Within r2SCAN meta-GGA, ordered Sn0.5Ge0.5O2 (P-3m1) (remark: doubtful: it includes the strain energy of another functional's geometry) is found to have a formation energy per atom of -1.6 eV per atom.

Within PBE0, wurtzite BeS is found to have a theoretical min. direct gap of 6.932 eV.

YCd4PO4 (P4/mmm) was studied in DFT (PBE), where its length of lattice vector a equals 4.658 Å, its cell length c equals 7.803 Å, its theoretical density equals 6.215 g/cm3 and its mean nearest-neighbour (NN) spacing equals 2.344 Å.

Within DFT (PBE), NaBi2NbO6 (P4mm) is found to have a theoretical min. direct gap of 1.827 eV.

Within PET-OMat-S (machine-learned potential), NiCu3 (Cmme) is found to have a volume per atom of 12 A^3/atom.

Within DFT (PBE), Ti4CrN5 (R-3m) (external pressure of 3 GPa) is found to have a volume per atom of 9 A^3/atom.

NaScTi2O6 (P4/mmm) was studied in HSE06 hybrid DFT, where its theoretical min. direct gap equals 3.422 eV.

Within DFT (PBE), cubic KCdF3 (Pm-3m) is found to have a theoretical density of 3.875 g/cm3, a mean nearest-neighbour (NN) spacing of 2.420 Å, a length of lattice vector a of 4.470 Å and an average K-site bond length (12 nearest neighbors) of 3.161 Å.

CsCl-type RuAl was studied in DFT-LDA, where its electronic DOS in a window of about ±0.2 eV centered on the Fermi energy equals 0.792 states/eV per atom and its Fermi-surface average of vF equals 5.585 10⁵ m/s.

CrN (P6_3/mmc) (in the MoN lattice) was studied in DFT (PBE), where its total magnetic moment per atom equals 0.3 μB per atom.

Within DFT (PBE), As2O2Te (R3m) (remark: doubtful) is found to have a hole effective mass (harmonic mean over directions) of 0.159 m_e.

In3AlO6 (R3) (+1% biaxial strain in the (11-20) plane) was studied in DFT (PBEsol) (remark: doubtful), where its hole effective mass (harmonic mean over directions) equals 2.363 m_e.